With HSE06 hybrid DFT, we obtain for a vacancy of Al in wurtzite AlN (space group P63mc) (charge -2, spin 1/2, about Cs symmetry, nucleus: Al with 4 N at 1.86 to 1.90 Å, 1.88 Å from the atom with the most spin) a ²⁷Al nuclear quadrupole coupling constant (NQCC) of -5.00 MHz, an electric field gradient asymmetry parameter of 0.63, a ∫(ρ↑ − ρ↓) dV over the atom's Voronoi cell of 0.003 electrons, a N_s↑ − N_s↓ in the atom's PAW sphere of -0.003 electrons, a PAW-sphere p spin population of the atom of -0.005 electrons and a d-projected spin magnetization within the atom's PAW sphere of 0.005 electrons.

Calculations on a coherent epitaxial Ni film on Au(110) (1 ML) with r²SCAN+rVV10 (remark: includes a change of the substrate itself; a form with a torn or sheared substrate is lower) yield an E_vac − E_F of 4.22 eV, a shortest bond from the contact layer to a substrate Au atom of 2.51 Å, a Bader partial charge per atom in the first layer of 0.40 e, a magnitude of the Hirshfeld spin moment per top-layer atom of 1.09 μB and a d-band center of the top layer relative to the Fermi level of -1.80 eV.

With optB88-vdW//rev-vdW-DF2, we obtain for the reaction C2H5* → CH3CH* + H* on Cu(111) (remark: not checked against measurements) a reaction energy relative to isolated adsorbed species, without coadsorbate interactions of 0.72 eV.

With HSE06 on r²SCAN+rVV10 geometries, we obtain for wurtzite AlN containing 16.7 at.% gadolinium relative to total cations ((0001)-oriented film at -3% biaxial strain, single Al₄₀Gd₈N₄₈ special quasirandom structure) (remark: this method missed its lab check; 4f levels left out) a calculated band gap (counting any defect levels) of 4.52 eV.